Computed values

DD-RSH-CAM predicts that the F_S defect in BaAg2SnSeS3 (P1, No. 1) (site 1a at 0.56 0.65 0.48) has a transition level (+/-) above Ev of 0.78 eV and a transition level (+/-) below Ec of 0.92 eV. r2SCAN with HSE06 band edges gives the Si_i defect in anatase (titanium dioxide) (remark: further charges may be stable) a donor level (+/0) above Ev of 3.63 eV and a donor level (+/0) below Ec of 0.00 eV. DD-RSH-CAM predicts that the N_O defect in BaBiSbO6 (P-31c, No. 163) has a transition level (+/-) above Ev of 3.41 eV and a transition level (+/-) below Ec of 1.53 eV. HSE06 gives the H_i defect in chalcopyrite-type zinc tin antimonide a transition level (+/-) above Ev of 0.45 eV and a transition level (+/-) below Ec of 0.12 eV.